Calculated properties

DFT-HSE06 predicts that PbSn$_{2}$SiO$_{8}$ (No. 12) has a theoretical minimum direct band gap of 1.954 eV.

DFT-HSE06 gives ZnCd$_{5}$SSe$_{5}$ (No. 146) (-0.5% biaxial strain in the (0001) plane) a theoretical bandgap of 1.75 eV.

DFT-HSE06 gives Sr$_{4}$As$_{2}$ClBr (No. 10) (-1% biaxial strain in the (100) plane) a theoretical minimum direct band gap of 2.030 eV.

DFT-HSE06 gives Ga$_{2}$In$_{2}$ScN$_{5}$ (No. 44) a theoretical bandgap of 1.85 eV.

DFT-r2SCAN gives NbCd$_{2}$YO$_{6}$ (No. 146) a static dielectric constant κ of 24.9.

DFT-HSE06 predicts that Zn$_{3}$Be$_{2}$S$_{2}$Te$_{3}$ (No. 160) has an electron effective mass of 0.24 m0.

PBEsol+SOC predicts that VO$_{3}$ (No. 182) (remark: doubtful: the run may have ended in a false, metastable or unconverged electronic or spin state) has a D(E) averaged from about 0.2 eV below to about 0.2 eV above E$_{F}$ of 0.889 states/eV per atom and a maximum local spin moment of 0.000 Bohr magnetons.

DFT-HSE06 gives Al$_{2}$MgO$_{4}$ (No. 74) (on the lattice of MgGa2O4) a theoretical minimum direct band gap of 5.817 eV.

rVV10 gives Nb$_{4}$Si$_{3}$GeSe$_{4}$ (No. 121) an atomic volume of 19.3 Å³/atom.

MACE-MPA-0 (machine-learned potential) gives Mn$_{3}$Ti$_{2}$Gd (No. 123) (remark: not the ground state) a formation enthalpy of -0.03 eV atom⁻¹.

BLYP gives Zn$_{2}$AgK$_{3}$Se$_{4}$ (No. 8) (remark: doubtful) a reciprocal of the direction-averaged inverse hole effective mass of 5.186 m0.

PET-OMAD-S (machine-learned potential) gives TaMg$_{4}$PN$_{6}$ (No. 8) an incompressibility of 137 GPa.

LDA (VWN) gives VAlSr$_{2}$O$_{6}$ (No. 225) a theoretical bandgap of 1.27 eV.

DFT-PBEsol gives ScS$_{2}$ (No. 12) (on the lattice of LuS2) a static dielectric constant κ of 16.4.

DFT-r2SCAN predicts that AlGa$_{2}$In$_{3}$P$_{6}$ (No. 156) has an atomic volume of 23.0 Å³/atom.

DFT-r2SCAN gives BeCd$_{3}$S$_{3}$Te (No. 156) an atomic volume of 24.9 Å³/atom.

r²SCAN+rVV10 predicts that Zn$_{2}$Sn$_{2}$S$_{2}$TeSe (No. 6) (remark: without LO-TO splitting) has a highest Γ-point phonon frequency of 285 cm^-1.

LAK predicts that ordered Zr$_{0.5}$Ti$_{0.5}$W$_{2}$ (No. 216) has a D(E) averaged from about 0.2 eV below to about 0.2 eV above E$_{F}$ of 0.365 states/eV per atom.

PBEsol+SOC gives DyVO4 (I41/amd) a magnetization M of 0.82 Bohr magnetons per atom.

PET-OMat-S (machine-learned potential) predicts that SnCsTe$_{2}$S (No. 1) has a Debye temperature derived from elastic moduli of 94.46 K.

r²SCAN+SOC predicts that SnCuBa (No. 129) has a formation enthalpy of -0.43 eV atom⁻¹.

EV93 gives Ag$_{2}$SrBaPAs (No. 44) an electron effective mass of 0.06 m0.

DFT-r2SCAN gives Al$_{2}$Zn$_{2}$Gd (No. 139) an incompressibility of 88 GPa.

Experimentally, InNaO2 (layered structure) has a band gap of 3.9 eV. DFT-HSE06 predicts that InNaO$_{2}$ (No. 160) has a theoretical bandgap of 3.43 eV.

Experiment gives BeO (P63mc) at ambient pressure a thermal conductivity of 272 W/(m K) (ceramic, 300 K, 2% porosity). DFT-r2SCAN predicts that BeO (F-43m) (at 8 GPa) has a Tr(κ$_{L}$)/3 at 300 K of 499.7 W/(m·K) and a mean phonon thermal conductivity κ$_{ph}$ at 300 K, excluding phonon-isotope scattering of 514.1 W/(m·K).

GAM predicts that Sr$_{2}$Ba$_{2}$P$_{2}$O (No. 139) has an elastic constant C$_{13}$ of 21.37 GPa, an elastic constant C$_{33}$ of 80.63 GPa, an elastic constant C$_{44}$ of 22.28 GPa, a Poisson's ratio ν$_{H}$ in the Hill approximation of 0.234, a longitudinal wave velocity of the polycrystalline aggregate of 4.374 km/s and a speed of sound (shear waves, polycrystal) of 2.579 km/s.

PET-OMAD-S (machine-learned potential) predicts that GaHg$_{2}$CuSeS$_{3}$ (No. 1) has a formation enthalpy of -0.38 eV atom⁻¹.

MACE-MPA-0 (machine-learned potential) predicts that Mg4 S1 Se1 Te2 (#156) has an incompressibility of 44 GPa.

r²SCAN+D3(BJ) gives AgZnPO4 (I-4) (+1.6% biaxial strain in the (001) plane, other dimensions held) a strain-induced change in total energy of 3.921 meV per atom and a half-trace of the in-plane stress tensor (compression negative) of 2.714 GPa.

DFT-PBEsol gives ordered Mg$_{0.6}$Zn$_{0.4}$O (No. 12) (+1.5% biaxial strain in the (010) plane) an atomic volume of 9.7 Å³/atom.

DFT-r2SCAN predicts that MoTa$_{2}$CO$_{2}$ (No. 6) has an atomic volume of 11.7 Å³/atom.

DFT-PBEsol gives Tl2H2IBr3 (Fmm2) an incompressibility of 16 GPa.